* C8H12CdN10O2 (space group Cc, no. 9): r2SCAN+rVV10 effective mass of holes in a direction inclined at 7° to [101] 11 m_0, hole eff. mass (b direction) 14 m_0, effective mass of holes in a direction inclined at 12° to [10−1] 28 m_0
* Ti4SnTe8 (space group R-3m, no. 166): r2SCAN+rVV10 magnetisation μ0M 0.064 T, degree of spin polarisation at the Fermi energy 87 %
* Ag2In (space group Cmcm, no. 63): r2SCAN (remark: metallic, and in good metals electrons carry most of the heat) κe (Wiedemann–Franz, 300 K) 120 W/mK, Pugh's ductility index (B/G) 3.11, longitudinal speed of sound 3.53 km/s, transverse elastic wave velocity vt 1.68 km/s, average sound velocity 1.88 km/s, Debye temp. 211 K, lower limit of lattice thermal conductivity 0.54 W/mK
* Na2LiIrO4 (space group P2/m, no. 10): r2SCAN 5d orbital population per Ir atom (occupied states) 6.4, iridium 5d band centre (filled states only, valence band top at zero) -4.08 eV, 2p orbital population per O atom (occupied states) 5.0, oxygen 2p band centre (filled states only, valence band top at zero) -3.39 eV
* WCoPt6 (space group C2/m, no. 12): r2SCAN E_f -0.21 eV/atom
* Sr2MgAu2 (space group P4/mbm, no. 127): r2SCAN calculated band gap Eg 0.00 eV
* Ni9CuAl2 (space group P4/mmm, no. 123): r2SCAN Drude plasma frequency 4.16 eV, Fermi-surface rms average of vF 3.34 ×10⁵ m/s, figure of merit ρ0λ 11.8 ×10⁻¹⁶ Ω m², minimum plasma energy ħω_p 3.66 eV, maximum plasma frequency 4.39 eV, ρλ along the most favorable axis 10.4 ×10⁻¹⁶ Ω m²
* ordered Mg0.5Zn0.5Au7 (space group P4/mmm, no. 123): r2SCAN density of states at the Fermi energy including spin-orbit interaction 0.31 per eV per atom
* CuPdO2 (space group Pmna): r2SCAN+U abs(CQ) for O 1.80 MHz, highest-frequency O NQR line 0.518 MHz
* BaPd2Ga3 (space group Cmcm): r2SCAN E_f -0.68 eV/atom
* KLuFeS3 (space group Cm): r2SCAN magnetization M 0.17 μB per atom
* BaAl2Sb2O7 (space group R32, no. 155): r2SCAN stiffness matrix element C11 124 GPa, stiffness matrix element C12 56.5 GPa, stiffness matrix element C13 31.6 GPa, stiffness matrix element C33 83.1 GPa, stiffness matrix element C44 15.1 GPa, stiffness matrix element C14 2.1 GPa
* Y2AuB2 (space group Cmmm, no. 65): r2SCAN bandwidth of hyperbolic dispersion 0.00 eV, interband ε2 averaged over 800–2500 nm 21
* MgMnCm2O6 (space group P21/c): r2SCAN+U 2p orbital population per O atom (occupied states) 5.0, oxygen 2p band centre (filled states only, valence band top at zero) -2.73 eV
* ZnMoO4 (space group P-1, no. 2): r2SCAN VB1–VB2 splitting 0.01 eV
* Sr2Ca3Au4 (space group P21/c): r2SCAN mean Bader basin volume V_Bader of Sr 21.5 Å3, mean Bader basin volume V_Bader of Ca 15.1 Å3, mean Bader basin volume V_Bader of Au 40.7 Å3
* Sc2Ni3Ge (space group P63/mmc, no. 194): r2SCAN 4p orbital population per Ge atom (occupied states) 3.4, band center ε_4p − EF of occupied Ge states -3.84 eV
* Rb2KAs2 (space group C2/c, no. 15): HSE06 calculated minimum direct band gap 0.33 eV
* ErBe13 (space group Fm-3c, no. 226): r2SCAN optical absorption per unit volume of a small spherical particle in water between 400 and 700 nm 15 μm²/μm³, optical absorption per unit volume of a small spherical particle in water between 700 and 1350 nm 8.3 μm²/μm³
* ScAg3Au (space group Cm, no. 8): r2SCAN E_f -0.33 eV/atom
* CuAg2Al6 (space group Immm, no. 71): r2SCAN Bader partial charge averaged over Cu sites -3.03 e, Bader partial charge averaged over Ag sites -2.81 e, Bader partial charge averaged over Al sites 1.44 e
* Pt2ZrSi (space group Cmcm, no. 63): r2SCAN stiffness matrix element C44 74.5 GPa, stiffness matrix element C55 97.9 GPa, stiffness matrix element C66 73.3 GPa
* C16H12CoO6 (space group P21/c, no. 14): r2SCAN+rVV10 stiffness matrix element C44 24.0 GPa, stiffness matrix element C55 20.4 GPa, stiffness matrix element C66 14.9 GPa, stiffness matrix element C15 39.0 GPa, stiffness matrix element C25 11.6 GPa, stiffness matrix element C35 20.0 GPa
* beta-ZrNCl: r2SCAN+rVV10 mean Bader basin volume V_Bader of Zr 11.1 Å3, mean Bader basin volume V_Bader of N 13.2 Å3, mean Bader basin volume V_Bader of Cl 27.6 Å3